Calculated properties

At the DFT (LDA) level, monoclinic CoNiAl (space group No. 8) ((001) in-plane biaxial strain of -2%) shows a density of states within about 0.2 eV of the Fermi energy of 1.063 states/eV per atom, a spin polarization ratio near the Fermi energy of -9.67 % and a maximum atom-resolved spin moment of 0.284 Bohr magnetons.
According to rVV10, trigonal WSiC2 (space group No. 156) has a calculated electronic band gap of 0.00 eV.